Simulation summary

HfNb5Au2 in P-4m2, No. 115 | PET-OMAD-S (machine-learned potential) | shear sound speed (polycrystalline): 2.244 km s⁻¹ | Debye temperature (elastic): 287.8 K
Cu2MgSiSe2Te2 in C2, No. 5 | DFT-PBEsol | shear sound speed (polycrystalline): 2.093 km s⁻¹ | Debye temperature (elastic): 241.6 K
RbGaBrCl2 in P1, No. 1 | DFT-PBEsol | shear sound speed (polycrystalline): 0.998 km s⁻¹ | Debye temperature (elastic): 103.3 K
Zn2Pb2BiAsSb2 in P1 | PET-MAD-S 1.6 (machine-learned potential) | shear sound speed (polycrystalline): 1.636 km s⁻¹ | Debye temperature (elastic): 172.0 K
SrIr2O6 in P-31m, No. 162 | DFT-PBEsol | shear sound speed (polycrystalline): 2.151 km s⁻¹ | Debye temperature (elastic): 300.2 K
RbTlGeCl5Br in Imm2 | DFT-PBEsol | shear sound speed (polycrystalline): 1.353 km s⁻¹ | Debye temperature (elastic): 150.2 K
Ru4CoNi5 in P2/m, No. 10 | MACE-MPA-0 (machine-learned potential) | shear sound speed (polycrystalline): 3.536 km s⁻¹ | Debye temperature (elastic): 506.9 K
La6Sc2SO in Fm-3m, No. 225 | DFT (LDA) | shear sound speed (polycrystalline): 2.237 km s⁻¹ | Debye temperature (elastic): 242.3 K